Calculated properties

crystal  space group  theory  result
C15b CaMgNi4  -  r2SCAN  net moment 0.23 μB/atom
BeAl2SiN4  I-4  r²SCAN+rVV10  energy of formation -1.53 eV/atom